Computed values

double perovskite MgLa2TiO6, [010]–[100] shear strain: +0.75% | DFT (LDA) | strain energy 0.186 meV/atom | shear stress component 0.671 GPa
trigonal Te in P3_121, under biaxial strain of +2% in the (0001) plane, other dimensions fixed | PBE+D4 | strain energy 5.131 meV/atom | mean in-plane stress σ∥ (positive = tensile) 1.152 GPa
Cd2Zn2PbGeO8 in Pmm2, [100]–[010] shear strain: +3% | DFT-PBE | strain energy 1.168 meV/atom | shear stress component 0.951 GPa
LaY3Pt4Bi4 in Cm, under biaxial strain of -1.2% in the (001) plane | DFT-PBEsol | strain energy 3.793 meV/atom | mean in-plane stress σ∥ (positive = tensile) -2.046 GPa
hexagonal CdS, under biaxial strain of +3% in the (0001) plane, other dimensions fixed | DFT (LDA) | strain energy 20.74 meV/atom | mean in-plane stress σ∥ (positive = tensile) 4.419 GPa
SnSi5Ge6 in C2, +1% biaxial strain in the (010) plane | DFT-PBEsol | strain energy 1.856 meV/atom | mean in-plane stress σ∥ (positive = tensile) 1.317 GPa
rock-salt LaN in Fm-3m, +4.5% shear strain between [110] and [001] | DFT-r2SCAN | strain energy 8.777 meV/atom | shear stress component 3.379 GPa
Fe2Co2N in P4/mmm, +1.6% biaxial strain in the (001) plane | MACE-MPA-0 (machine-learned potential) | strain energy 5.032 meV/atom | mean in-plane stress σ∥ (positive = tensile) 4.722 GPa
WS2 in P6_3/mmc, under biaxial strain of +1% in the (0001) plane | PET-OMat-S+D3(BJ) (machine-learned potential) | strain energy 2.943 meV/atom | mean in-plane stress σ∥ (positive = tensile) 2.634 GPa
ordered Sn0.5Si0.5O2 in C2, +3% [001] uniaxial strain | MACE-MPA-0 (machine-learned potential) | strain energy 2.283 meV/atom | uniaxial stress (tension positive) 1.329 GPa
ZnS in P3m1, -3.6% uniaxial strain along [0001] | Stillinger-Weber (force field) | strain energy 6.104 meV/atom | uniaxial stress (tension positive) -2.936 GPa
beta-NaS, -1% [0001] uniaxial strain | PBE+D4 | strain energy 0.343 meV/atom | uniaxial stress (tension positive) -0.490 GPa
FeNi5O6 in C2/m, -1% biaxial strain in the (001) plane | SevenNet-0 (machine-learned potential) (remark: not the ground state) | strain energy 1.394 meV/atom | mean in-plane stress σ∥ (positive = tensile) -2.352 GPa
HfPtS4 in P2/m, under biaxial strain of -0.75% in the (100) plane | PBE+D3(BJ) | strain energy 1.143 meV/atom | mean in-plane stress σ∥ (positive = tensile) -1.125 GPa
MgCd2SSe2 in Imm2, under biaxial strain of -2.4% in the (001) plane | DFT (LDA) | strain energy 4.572 meV/atom | mean in-plane stress σ∥ (positive = tensile) -1.220 GPa
Mn2PdZn in P4/mmm, +1.2% biaxial strain in the (001) plane | PET-OMat-S (machine-learned potential) (remark: not the ground state) | strain energy 1.331 meV/atom | mean in-plane stress σ∥ (positive = tensile) 1.226 GPa
PbSn in R-3m, under biaxial strain of +3% in the (10-10) plane | DFT-r2SCAN (remark: doubtful) | strain energy 2.531 meV/atom
BaPbZr2O6 in Cm, under biaxial strain of -2.25% in the (100) plane | SevenNet-l3i5 (machine-learned potential) | strain energy 12.67 meV/atom | mean in-plane stress σ∥ (positive = tensile) -6.077 GPa
ordered Ba0.5Sr0.5FCl in Imma, +0.75% [001] uniaxial strain | PET-MAD-S 1.6 (machine-learned potential) | strain energy 0.137 meV/atom | uniaxial stress (tension positive) 0.279 GPa
ordered Ga1.5Al0.5O3 in R3, +3.6% [11-20] uniaxial strain | DFT-PBEsol | strain energy 11.06 meV/atom | uniaxial stress (tension positive) 10.67 GPa
SrPbSn2O6 in I-42m, +2% uniaxial strain along [001], other dimensions held | DFT-PBE (remark: doubtful) | strain energy 3.755 meV/atom
SnWO5 in Cc, -3% [010] uniaxial strain | DFT-PBEsol | strain energy 4.648 meV/atom | uniaxial stress (tension positive) -3.920 GPa
Y2SiWO8 in I-4, +0.5% [001] uniaxial strain | DFT-PBEsol | strain energy 0.128 meV/atom | uniaxial stress (tension positive) 0.987 GPa
Zr4Al3 in P6/mmm, under biaxial strain of +2.4% in the (0001) plane | EAM (force field) (remark: doubtful: it relaxed to a cell whose proportions differ from the given one's by over 8%) | strain energy 12.26 meV/atom | mean in-plane stress σ∥ (positive = tensile) 3.873 GPa
ZrCoBi in F-43m, +0.75% [110] uniaxial strain | DFT (LDA) | strain energy 0.603 meV/atom | uniaxial stress (tension positive) 1.338 GPa
TiRuO3 in R3c, under uniaxial strain of +2% in the [0001] direction, other dimensions fixed | MACE-MPA-0 (machine-learned potential) | strain energy 4.705 meV/atom | uniaxial stress (tension positive) 7.008 GPa
4H diamond (C), -0.8% [0001] uniaxial strain | Tersoff (force field) | strain energy 1.491 meV/atom | uniaxial stress (tension positive) -10.63 GPa
NbCoCu in Imma, -2.4% [001] uniaxial strain | SevenNet-0 (machine-learned potential) | strain energy 3.164 meV/atom | uniaxial stress (tension positive) -3.203 GPa
BiSbTe3, sheet, both in-plane lattice constants changed by -1.5% | PET-OMAD-S (machine-learned potential) | strain energy 2.496 meV/atom | average in-plane stress (tensile positive) -0.846 N/m
MgZnO2 in Pmc21, -0.8% uniaxial strain along [100] | PET-MAD-S 1.6 (machine-learned potential) | strain energy 0.306 meV/atom | uniaxial stress (tension positive) -1.034 GPa
beta-NiAl, under biaxial strain of +1.6% in the (110) plane, other dimensions fixed | EAM (force field) | strain energy 6.556 meV/atom | mean in-plane stress σ∥ (positive = tensile) 5.558 GPa
wurtzite GaSb in P63mc, +0.5% biaxial strain in the (0001) plane | vdW-DF-C09 | strain energy 0.551 meV/atom | mean in-plane stress σ∥ (positive = tensile) 0.583 GPa